Computed values

At the r2SCAN+rVV10 level, the Ruddlesden-Popper phase Ca5Zr4O13 (stress-free) (remark: not checked against measurements) shows an energy relative to 4 perovskite CaZrO3 + 1 rock-salt CaO of 290.4 meV per formula unit.